Task: estimate the MACE-MPA-0 (machine-learned potential) result for Hf3Ti3CoSb2 (P-62m).
Answer: heat of formation -0.42 eV atom⁻¹

Q: What does PBEsol give for substitutional Ni on the Cu site in chalcopyrite AlCuSe2 (No. 122) (site fraction 1/16)?
A: The substitution energy E_sub is 0.79 eV.

Q: What does r2SCAN give for BiSnCuSe3 (No. 11)?
A: The cell volume per atom is 26.2 A^3/atom.

Q: What does r2SCAN+D3(BJ)-ATM give for the (100) facet of Al3V5 (No. 139) (9.1 Å thick)?
A: The DOS within ~0.2 eV of E_F is 0.816 states/eV per atom.

Task: estimate the r2SCAN result for substitutional Pt on the Co site in AlFeCo2 (No. 225) (site fraction 1/16).
Answer: substitution energy E_sub -0.92 eV

Q: What does PBEsol give for AlIrSc2 (No. 123)?
A: The cell volume per atom is 17.5 A^3/atom.

Task: estimate the AM05 result for substitutional S on the As site (site 4 of 4) in Al4GaPAs4 (No. 1) (site fraction 1/12) (remark: doubtful: it includes the strain energy of another functional's geometry).
Answer: substitution energy E_sub 0.19 eV

Task: estimate the PET-OMat-S (machine-learned potential) result for SnLaMg (No. 139).
Answer: incompressibility 50 GPa

Task: estimate the r2SCAN result for neutral Sn on the Se site (site 1 of 3) in SnSc6Se5 (No. 12) (36-atom simulation cell).
Answer: average outward displacement of the defect's nearest neighbors 0.055 Å and largest displacement magnitude among host-lattice atoms 0.064 Å

Task: estimate the HSE06 result for Zn8Sc3Y (No. 156).
Answer: DOS within ~0.4 eV of E_F 0.550 states/eV per atom

Q: What does PBEsol give for substitutional Ni on the Rh site in Rh3Pu (No. 221) (site fraction 1/24)?
A: The DOS within ~0.4 eV of E_F is 2.157 states/eV per atom, the spin polarization near E_F is 63.88 %, the total spin moment per cell is 24.77 μB and the maximum spin magnetic moment on a single atom is 3.925 μB.

Task: estimate the PET-MAD-S 1.6 (machine-learned potential) result for the (100) facet of ZnHg4Se2Te3 (No. 44) (6.6 Å thick).
Answer: γ_surf 0.24 J/m2

Q: What does r2SCAN give for Rb3IrO4 (I4/mmm)?
A: The a-axis lattice constant is 6.542 Å and the cell parameter along the c axis is 7.411 Å.

Task: estimate the r2SCAN result for the (11-20) facet of GaIrSrBa (No. 160) (6.5 Å thick).
Answer: work function φ 2.61 eV

Task: estimate the PBEsol result for the (11-20) facet of ZnGeN2 (No. 160) (8.0 Å thick).
Answer: E_vac − E_CBM 5.13 eV

Task: estimate the PBEsol result for the (001) facet of ScLaO3 (No. 11) (19.2 Å thick).
Answer: γ_surf 0.63 J/m2

Q: What does PBEsol give for FrICl2 (R-3m)?
A: The cell volume per atom is 35.5 A^3/atom.

Q: What does r2SCAN give for the (10-10) facet of WV2B6 (No. 191) (4.5 Å thick) (remark: doubtful)?
A: The DOS within ~0.2 eV of E_F is 0.312 states/eV per atom.

Task: estimate the HSE06 result for substitutional Sb on the Ru site in Al2Ru (No. 139) (site fraction 1/9) (remark: doubtful: it includes the strain energy of another functional's geometry).
Answer: substitution energy E_sub 6.70 eV

Q: What does r2SCAN+rVV10 give for W3Mo3Ni2 (P4mm)?
A: The DOS within ~0.4 eV of E_F is 0.817 states/eV per atom.

Q: What does HSE06+D3 give for a sheet of VSe2 (P-6m2) (1 layer)?
A: The maximum spin magnetic moment on a single atom is 1.213 μB.

Q: What does PBEsol give for substitutional Bi on the Te site (site 1 of 2) in Cu2MgSiSTe3 (No. 8) (site fraction 1/12)?
A: The substitution energy E_sub is 1.50 eV.

Task: estimate the MACE-MPA-0 (machine-learned potential) result for substitutional Bi on the Pb site (site 1 of 3) in Sn2CdPb3Se6 (No. 1) (site fraction 1/6).
Answer: substitution energy E_sub 0.52 eV

Q: What does r2SCAN give for Al2AuCa (No. 63)?
A: The DOS within ~0.4 eV of E_F is 0.299 states/eV per atom.